formula	space group	case	functional	remark	result
Al3Ir	P63/mmc	carbon in an interstitial position (C_i)	r2SCAN	the lattice has imaginary phonons in one or more functionals; may depend on the cell's size	Ω_rel (supercell size: 192 sites) 7.0 Å³; minimum interatomic distance between the defect atom and Al 1.94 Å; Bader charge of the C defect atom -3.00 e
AuAl	P21/m	Al vacancy, the 2e Al site whose nearest neighbor is Au at 2.59 Å, cell with β = 92°	r2SCAN	-	Ω_rel (supercell size: 240 sites) -7.6 Å³; d_min(vacancy–Au) 2.51 Å
alpha-quartz SiO2	P3221	Sc on Si's site, in its lowest form at each charge	HSE06	not checked against measurements	relaxation volume in charge state 0 23.1 Å³
cubic Y2O3	Ia-3	F on O's site next to a vacancy of Y, in its lowest form at each charge	HSE06	not checked against measurements	relaxation volume ΔV_rel of the -2 charge state, Fermi energy at the valence band edge 11.0 Å³; relaxation volume (charge state -2, electron reservoir at the CBM) 1.7 Å³; lowest (most negative or least positive) strain derivative of the formation energy among defect orientations, (001) biaxial tension, charge state -2, Fermi level at the valence band maximum -121 meV/%; upper bound over defect orientations of the formation energy change per unit tensile biaxial strain in the (001) plane, charge -2, Fermi level at VBM -89 meV/%; dE_f/dε for uniaxial stress ∥ [110] (ε > 0 in tension, q = -2, EF = E_VBM, min. over orientations) -83 meV/%; max. dE_f/dε over orientations (uniaxial stress ∥ [110], tensile ε > 0, q = -2, EF = E_VBM) 7 meV/%
beta-Si3N4	P63/m	silicon on the nitrogen site (SiN), global-minimum configuration found for each charge state	HSE06	not checked against measurements	relaxation volume ΔV_rel of the +1 charge state, Fermi energy at the valence band edge 15.4 Å³; relaxation volume (charge state +1, electron reservoir at the CBM) 17.7 Å³; strain derivative of the defect formation energy, dE_f/dε, for biaxial tension in the (001) plane, q = +1, EF at the VBM -668 meV/%; formation energy strain slope, uniaxial tension ∥ [100], q = +1, EF − E_VBM = 0 -193 meV/%
4H-SiC	P63mc	interstitial Ga, in the lowest form on its migration path	r2SCAN	a rival form or path lies close; not checked against measurements	relaxation volume ΔV_rel of the +3 charge state, Fermi energy at the valence band edge 12.8 Å³; relaxation volume (charge state +3, electron reservoir at the CBM) 13.9 Å³
hexagonal GaN	-	fluorine-on-nitrogen substitution (FN), global-minimum configuration found for each charge state	r2SCAN	not checked against measurements	relaxation volume in charge state 0 5.6 Å³; biaxial strain coefficient of the formation energy, (001) plane, tensile strain positive, charge state q = 0 -49 meV/%; rate of change of the formation energy with uniaxial-stress tensile strain along [100], q = 0, lowest value over orientations -71 meV/%; dE_f/dε for uniaxial stress ∥ [100] (ε > 0 in tension, q = 0, max. over orientations) 64 meV/%
TaC	Fm-3m	chlorine in an interstitial position (Cl_i), most stable site, Cl takes a site of C and pushes that atom out, Cl next to 6 C and 6 Ta, host C displaced off the lattice sites	r2SCAN	rough, from a coarse k-mesh	trace of the relaxation volume tensor 22.3 Å³
rutile SnO2	P42/mnm	chlorine in an interstitial position (Cl_i), at the lowest point of the migration energy curve	PBEsol	a rival form or path lies close; not checked against measurements	relaxation volume ΔV_rel of the +1 charge state, Fermi energy at the valence band edge 16.8 Å³; relaxation volume (charge state +1, electron reservoir at the CBM) 25.4 Å³
W5Si3	I4/mcm	vacancy on the tungsten sublattice (VW), W-16k site	r2SCAN	-	Ω_rel (supercell size: 192 sites) -3.8 Å³; d_min(vacancy–Si) 2.36 Å
Hf	P63/mmc	N bound to a monovacancy, nitrogen with 5 Hf in its first coordination shell	r2SCAN	rough, from a coarse k-mesh	trace of the relaxation volume tensor -3.2 Å³
anatase TiO2	I41/amd	chlorine in an interstitial position (Cl_i), at the lowest point of the migration energy curve	r2SCAN	a rival form or path lies close; not checked against measurements	relaxation volume ΔV_rel of the +1 charge state, Fermi energy at the valence band edge 12.9 Å³; relaxation volume (charge state +1, electron reservoir at the CBM) 12.4 Å³